DFT results

BiSbSe2Te in R-3m, No. 166, 2D sheet, number of layers: 2 by HSE06@PBE -> ionisation energy 5.39 eV
NaCl-type tin arsenide, P_As, 1 out of 16 by LDA -> substitutional energy 0.13 eV
strontium nitride iodide(11-20) surface in R-3m, No. 166, thickness t = 7.9 Å by HSE06 -> computed direct band gap 1.657 eV
ordered Hf0.25Zr0.25Ti0.5Si2 in Amm2, No. 38 by PBE -> density of states within about 0.4 eV of the Fermi energy 0.271 states/eV per atom
HfZr2N3 in C2/m by optB88-vdW -> density of states within about 0.4 eV of the Fermi energy 0.318 states/eV per atom
Nb2AsPO10 in P-4m2, No. 115 by PBE -> bulk modulus B 80 GPa
ordered NbS1.5Se0.5 in P3m1, No. 156 by LDA (remark: doubtful) -> density of states within about 0.4 eV of the Fermi energy 0.691 states/eV per atom
ordered Ga0.2Al0.8As(100) surface in I-4, No. 82, thickness t = 13.5 Å by PBE -> electron affinity (EA) 4.23 eV
VInCd2As4 in I-4, No. 82, Tl_Cd (site 2 of 2), 1 out of 8 by PBE -> a-axis lattice constant 6.107 Å, length of lattice vector c 11.77 Å, doped-site bond distance d_avg, averaged over the 4 nearest neighbours 2.770 Å, relative change in volume per atom 0.692 %
double perovskite ReBa2LiO6 by PBEsol -> volume 13.2 Å³ per atom
zinc-blende cadmium(II) sulfide(110) surface in F-43m, No. 216, thickness t = 12.4 Å by PET-OMat-S (machine-learned potential) -> surface energy per unit area 0.35 J m-2
Al2NbTi3C2 in P3m1, No. 156 by LDA -> density of states within about 0.4 eV of the Fermi energy 0.383 states/eV per atom
B2 IrLu, Sc_Lu, 25% Sc doping by r2SCAN (remark: doubtful) -> density of states within about 0.4 eV of the Fermi energy 0.368 states/eV per atom
AlGa5As6 in Cm, No. 8, Sn_Ga (site 3 of 3), 6.67% Sn doping by PBE -> a-axis lattice constant 7.100 Å, lattice parameter b 12.30 Å, length of lattice vector c 7.126 Å, doped-site bond distance d_avg, averaged over the 4 nearest neighbours 2.656 Å, relative change in volume per atom 2.325 %
Ag3Ca3AsP2 in P-6, No. 174 by PBE+D3(BJ) (remark: doubtful: it includes the strain energy of another functional's geometry) -> E_f -0.83 eV/atom
V2CO(11-20) surface in R-3m, No. 166, thickness t = 5.9 Å by PET-OMat-S (machine-learned potential) -> surface energy per unit area 1.95 J m-2
FeRuZr2Se2(11-20) surface in R3m, No. 160, thickness t = 6.3 Å by PBE (remark: doubtful) -> work function Φ 3.49 eV
Cr3Te4 in C2/m, (001) surface, 18.4 Å film by r2SCAN (remark: doubtful: it includes the strain energy of another functional's geometry) -> surface energy per unit area 0.88 J m-2
Co3ZnSi5 in P3m1 by PBE -> volume 13.3 Å³ per atom
Ti2CSi(010) surface in Pmc2_1, No. 26, thickness t = 14.1 Å by PBEsol -> work function Φ 4.30 eV
Hf2SnSiO8 in P-1 by r2SCAN (remark: doubtful: it includes the strain energy of another functional's geometry) -> E_f -2.97 eV/atom
NiAs-type chromium monotelluride by r2SCAN -> computed Eg 0.00 eV; vs lab value: band gap 0 eV (B8_1 (NiAs type), metallic, no gap)
rhombohedral lanthanum gallate(11-20) surface in R-3c, No. 167, thickness t = 8.3 Å by PBEsol+D3 -> ionisation energy 6.19 eV
theta-tantalum mononitride(11-20) surface in P-6m2, No. 187, thickness t = 5.9 Å by PBEsol -> mean nearest-neighbour (NN) spacing 2.102 Å, film thickness measured between the outermost atomic centers 4.178 Å, shortest nearest-neighbor distance 2.046 Å